Simulation summary

PBE0-D3(BJ)//ωB97X-D3(BJ) gives gaseous Hf(NMe2)3(OiPr) (name: tris(dimethylamido)(isopropoxo)hafnium) (remark: not checked against measurements; the ion is at best metastable) an adiabatic electron affinity of -0.59 eV and an anion vertical detachment energy of 0.50 eV.

r²SCAN+rVV10 predicts that the reaction Si-H* + Mo(NMe2)4 → Si-NMe2* + MoH(NMe2)3 (Mo(NMe2)4 = tetrakis(dimethylamido)molybdenum) on H-passivated Si(100)-2×1 with each dimer atom bonded to one H (1.18 nm² periodic slab model) (remark: this method missed its lab check on barriers; from a constrained structure, not a true saddle) has a transition-state energy (relative to the separated reactants) of 0.27 eV.

HSE06 ΔSCF on r²SCAN+rVV10 geometries gives a surface O atom (bonded to H and Si, and to Hf of the adsorbate; 0.1 Å above the adsorbate-free surface's top heavy atom) beside the adsorbed product of the step Si-O-H* + HfCl4 → Si-O-HfCl3* + HCl (earlier: SiCl4 binds at O-H and loses Cl as HCl, then H2O replaces the grafted group's Cl with OH, releasing HCl (three times)) on α-cristobalite SiO2(101) with 4.9 Q³ silanols/nm² (coverage 0.61 × 10¹⁴ cm⁻²) (remark: its lab check passed, but had no case like this; the product may have lower forms) a core-level O 1s binding energy (from the vacuum level of the adsorbate-free surface, calibrated to one measured line) of 539.38 eV and a core-level O 1s binding-energy shift (relative to the substrate's own line) of 1.43 eV.

CCSD(T)//PBE0-D3(BJ) predicts that the gas-phase reaction ScMe3 + NH3 → ScMe2(NH2) + CH4 (remark: not checked against measurements) has a reaction enthalpy at 298 K of -131.2 kJ/mol.

HSE06 on r²SCAN geometries gives an In atom (bonded to 6 O; 3.76 Å from the defect) at interstitial H (charge -1; as H on metal; nearest metals Zn at 1.7 Å, In at 1.8 Å, Ga at 3.0 Å, Zn at 3.0 Å and Ga at 3.5 Å) in amorphous InGaZnO4 generated with a cooling rate of 270 K/ps (remark: such values missed their lab check, which had only other elements; a learned potential made the glass; usually not the lowest form at this charge) a quadrupole coupling C_Q of ¹¹⁵In of -188 MHz.

DFT-PBEsol predicts that Pt on Mo's site in MoSi2 (I4/mmm) (remark: not checked against measurements) has a formation energy relative to that of Pt's most stable site (extreme Mo-rich limit, where a native defect costs no energy) of 3.48 eV, a formation energy relative to that of Pt's most stable site (extreme Si-rich limit, where a native defect costs no energy) of 0.00 eV and a formation energy relative to that of Pt's most stable site (chemical potentials midway between their two extremes) of 0.00 eV.

rev-vdW-DF2 gives the dissociation of adsorbed WF5 into adsorbed WF4 and F on W(110) (remark: the saddle is mainly another motion than the bond's breaking) a W-F distance in the transition state (breaking bond) of 2.09 Å, a magnitude of the transition state's imaginary frequency (rigid slab) of 60 cm-1, a net Bader charge on the adsorbate in the transition state of -1.43 e and a zero-point correction to the forward barrier of 0.00 eV.

r²SCAN+rVV10 predicts that La-doped antipolar orthorhombic Pbca Hf0.5Zr0.5O2 with 6.25% La on the cation sites and 1.56% charge-compensating O vacancies on the O sites (lattice-matched to the polar phase's (111) plane under +3% biaxial strain, own minimum-energy orientation, cation disorder from a single Hf15Zr15La2O63 SQS) has an effective coordination number of O of 3.3 and a mean bond length of O of 2.157 Å.

r²SCAN+rVV10//rev-vdW-DF2 gives the reaction AlH(Cp)* → Al(Cp)* + H* on Al/Ir-terminated IrAl(110) (remark: this method puts whole depositions too far uphill) a reaction energy (each species adsorbed separately) of -0.35 eV.

RPBE//r²SCAN+rVV10 gives the reaction Hf* + 4 F* + PEt3(g) → Hf vacancy + HfF4(PEt3)(g) at a top Hf atom (originally bonded to 6 F) on HfF4 (100) (in-plane supercell area: 1.52 nm2) (remark: not checked against measurements) an overall reaction energy per atom removed of 0.24 eV.

r²SCAN+rVV10 gives the tetragonal P42/nmc phase of ZrO2 in which strontium replaces 6.25% of the cations, filling consecutive cation planes normal to the polar phase's b axis one at a time, and 3.12% of the oxygen atoms are removed for charge balance (σ = 0, Zr30Sr2O62 supercell) (remark: this method missed its lab check) an energy relative to the polar Pca21 phase of -19.6 meV per formula unit.

ωB97M-V without VV10//ωB97X-D3(BJ) gives gaseous ClOF (name: fluorooxochlorine) a dipole moment of 2.00 D.